DFT results

We ran rev-vdW-DF2//r²SCAN+rVV10 on the reaction [C5H14NSi]* + HfCp(NMe2)3 → NMe2* + [C5H14NSi]Hf(C5H5)(NMe2)2* (HfCp(NMe2)3 = (cyclopentadienyl)tris(dimethylamido)hafnium) at a full inhibitor layer of (dimethylamino)trimethylsilane (bound by SiMe3(NMe2) → SiC5H14N* + ½ H2; 2.0 per nm²) on clean (110) surface of tungsten (1.48 nm² cell) (remark: not checked against measurements; from a constrained structure, not a true saddle) and found that its E_TS − E(separated reactants) is 2.61 eV and its reaction barrier from the adsorbed state is 3.22 eV.

We ran optB88-vdW//r²SCAN+rVV10 on the reaction Hf(NMe2)4 → C8H23HfN4* + H* (by C-H scission; Hf(NMe2)4 = tetrakis(dimethylamido)hafnium) at a full inhibitor layer of acetic acid (bound by AcOH → C2H3O2* + ½ H2; 6.7 per nm²) on clean (111) surface of copper (1.48 nm² cell) (remark: not checked against measurements; the inhibitors move aside, over an unknown barrier) and found that its E_TS − E(separated reactants) is 0.52 eV, its reaction barrier from the adsorbed state is 1.27 eV and its reaction energy with the products still adsorbed, referenced to the separated reactants is -0.50 eV.

When the reaction Hf(OiPr)4 → C12H27HfO4* + H* (by C-H scission; Hf(OiPr)4 = tetraisopropoxohafnium) at a full inhibitor layer of butanethiol (bound by BuSH → C4H9S* + ½ H2; 5.7 per nm²), less one molecule per cell, on clean (0001) surface of ruthenium (1.57 nm² cell) is calculated with rev-vdW-DF2//r²SCAN+rVV10 (remark: not checked against measurements; an unconfirmed saddle), the E_TS − E(separated reactants) is 0.53 eV, the reaction barrier from the adsorbed state is 1.38 eV and the ΔE_TS, inhibited minus uninhibited surface, each at its best site is 2.58 eV.

When the reaction N-[C2H6ClSi]* + Hf(NMe2)4 → N-Hf(NMe2)3* + [C2H6ClSi]NMe2 (Hf(NMe2)4 = tetrakis(dimethylamido)hafnium) at a full inhibitor layer of dichlorodimethylsilane (bound by SiMe2Cl2 + H* → SiC2H6Cl* + HCl; 2.6 per nm²) on a-Si3N4 with 4.3 NH2/nm² and 4.3 NH/nm² (1.16 nm² cell) is calculated with ωB97M-V//r²SCAN+rVV10 (remark: not checked against measurements; from a constrained structure, not a true saddle; its edge-sharing tetrahedra may be unusually reactive; one patch of a glass that a learned potential made; the slab has a lower form), the E_TS − E(separated reactants) is 3.61 eV and the reaction barrier from the adsorbed state is 4.49 eV.

We ran optB88-vdW//r²SCAN+rVV10 on the reaction [C4H6O2]H* + RuO4 → [C4H6O2]ORuO2(OH)* at a full inhibitor layer of butanoic acid (bound by nPrCOOH + OH* → C4H7O2* + H2O; 0.7 per nm²) on methylated amorphous SiO2 (a model of SiOCH), with 2.8 Si-CH3 and 1.4 OH per nm² (1.45 nm² cell) (remark: not checked against measurements; one patch of a glass that a learned potential made; the slab may have a lower form) and found that its E_TS − E(separated reactants) is 0.56 eV, its reaction barrier from the adsorbed state is 1.01 eV and its reaction energy with the products still adsorbed, referenced to the separated reactants is -0.85 eV.

When the reaction O-H* + HfCp2Cl2 → O-Hf(C5H5)2Cl* + HCl (HfCp2Cl2 = dichlorobis(cyclopentadienyl)hafnium) at a full inhibitor layer of aniline (bound by aniline + OH* → C6H6N* + H2O; 4.2 per nm²), less one molecule per cell, on a-HfO2 with an OH site density of 6.7 sites/nm² (1.19 nm² cell) is calculated with HSE06-D3(BJ)//r²SCAN+rVV10 (remark: not checked against measurements; from a constrained structure, not a true saddle; one patch of a glass that a learned potential made), the E_TS − E(separated reactants) is 0.79 eV, the reaction barrier from the adsorbed state is 1.82 eV and the ΔE_TS, inhibited minus uninhibited surface, each at its best site is 1.59 eV.

We ran optB88-vdW//r²SCAN+rVV10 on the reaction Ru(tmm)(CO)3 → Ru(tmm)(CO)2* + CO* (Ru(tmm)(CO)3 = tricarbonyl(trimethylenemethane)ruthenium) at a full inhibitor layer of pyridine (bound by pyridine → C5H4N* + ½ H2; 4.5 per nm²) on clean TiN(100) surface (1.78 nm² cell) (remark: not checked against measurements; an unconfirmed saddle; its electronic state is in doubt; the top may be a constrained point on the way into the layer) and found that its E_TS − E(separated reactants) is 1.18 eV, its reaction barrier from the adsorbed state is 1.72 eV and its ΔE_TS, inhibited minus uninhibited surface, each at its best site is 1.75 eV.

We ran rev-vdW-DF2//r²SCAN+rVV10 on the reaction [C2H3O2]* + Mo(cht)(CO)3 → [C2H3O2]Mo(cht)(CO)2* + CO (Mo(cht)(CO)3 = tricarbonyl(cycloheptatriene)molybdenum) at a full inhibitor layer of acetic acid (bound by AcOH + OH* → C2H3O2* + H2O; 5.4 per nm²) on a-Al2O3 with an OH site density of 7.2 sites/nm² (1.11 nm² cell) (remark: not checked against measurements; an unconfirmed saddle; one patch of a glass that a learned potential made; the reference layer relaxed to a lower form; the slab has a lower form) and found that its E_TS − E(separated reactants) is 1.07 eV and its reaction barrier from the adsorbed state is 1.66 eV.

We ran rev-vdW-DF2//r²SCAN+rVV10 on the reaction RuO4 → RuO3* + O* on model ruthenium native oxide, disordered RuO2 on Ru(0001), OH density 3.8 per nm² (1.57 nm² cell) (remark: r2SCAN+rVV10 missed its lab check on barriers; its electronic state is in doubt; one patch of a glass that a learned potential made) and found that its E_TS − E(separated reactants) is -0.94 eV.

We ran r²SCAN+rVV10 on the reaction MoO2Cl2 → MoOCl2* + O* at a full inhibitor layer of 3-hexyne (bound by hexyne → C6H9* + H*; 2.6 per nm²) on bare C54-phase TiSi2(001) (1.57 nm² cell) (remark: not checked against measurements; from a constrained structure, not a true saddle; its electronic state is in doubt; the slab has a lower form) and found that its E_TS − E(separated reactants) is -2.31 eV, its reaction barrier from the adsorbed state is 0.88 eV and its ΔE_TS, inhibited minus uninhibited surface, each at its best site is 3.02 eV.

When the reaction [C4H9S]* + MoO2Cl2 → Cl* + [C4H9S]MoO2Cl at a full inhibitor layer of butanethiol (bound by BuSH + OH* → C4H9S* + H2O; 5.2 per nm²), less one molecule per cell, on a-InGaZnO4 with an OH site density of 6.9 sites/nm² (1.16 nm² cell) is calculated with r²SCAN+rVV10 (remark: not checked against measurements; an unconfirmed saddle; one patch of a glass that a learned potential made; the slab has a lower form), the E_TS − E(separated reactants) is -0.51 eV and the reaction barrier from the adsorbed state is 0.20 eV.

When the reaction Ru(tmm)(CO)3 → Ru(tmm)(CO)3* (between the inhibitors; Ru(tmm)(CO)3 = tricarbonyl(trimethylenemethane)ruthenium) at a full inhibitor layer of ethanol (bound by EtOH → C2H5O* + ½ H2; 5.9 per nm²) on bare Mo(110) (1.54 nm² cell) is calculated with rev-vdW-DF2//r²SCAN+rVV10 (remark: not checked against measurements; the inhibitors move aside, over an unknown barrier; the top may be a constrained point on the way into the layer), the E_TS − E(separated reactants) is 1.24 eV and the reaction barrier from the adsorbed state is 1.60 eV.

When the reaction Si-H + H2O → Si-OH + H2 of one molecule with one Si-H bond in hydrogenated amorphous silicon (a-Si:H) containing 10% hydrogen (H12Si108 supercell) (at one 1.5 Å bond picked for a low product, with the attacked Si bonded to 1 H and 3 Si, and the leaving H to 1 Si) is calculated with r²SCAN+rVV10 (remark: barely checked against measurements; a learned potential made the glass; some cells of the glass have a lower form; probably about 0.2 eV too low, to judge by coupled cluster on molecules), the E_TS (vs. free gas + empty glass) is 1.22 eV.

We ran rev-vdW-DF2 on r²SCAN+rVV10 geometries on the reaction Si-O + NH3 → Si-NH2 + H-O of one molecule with one Si-O bond in organosilicate glass (SiCOH) with CH3/Si = 2/3 (Si27C18O45H54 model) (at one 1.64 Å bond picked for a low transition state, with the attacked Si bonded to 3 O and 1 C, and the leaving O to 2 Si at an angle of 130° to the bond) (remark: barely checked against measurements; the glass is a bond-switching model; probably about 0.2 eV too low, to judge by coupled cluster on molecules) and found that its E_TS (vs. free gas + empty glass) is 0.93 eV and its activation energy relative to the molecule's lowest-energy state next to the bond is 1.07 eV.